Computed values

We ran r²SCAN molecular dynamics on the recoil ejection of HfF from the surface of surface of amorphous HfO₂, initially bare, with 0.8 HF per nm² added (kick along the outward normal to the group HfF as a whole, which has 5 Hf-O bonds to the surface and whose Hf lies 2.00 Å below the highest atom, 1.19 nm² cell at 0 K, one trajectory after a recoil of 27.29 eV, the departing fragment being the kicked atoms with any ligands that hung on them, less any that have broken away) (remark: a learned potential made the glass) and found that its force pulling the departing fragment back (at 10.3 fs) is 5.05 eV/Å, its force pulling the departing fragment back (at 20.8 fs) is 7.27 eV/Å, its force pulling the departing fragment back (at 31.3 fs) is 8.11 eV/Å, its force pulling the departing fragment back (at 44.8 fs) is 7.94 eV/Å, its force pulling the departing fragment back (at 58.3 fs) is 4.30 eV/Å and its force pulling the departing fragment back (at 73.3 fs) is 6.12 eV/Å.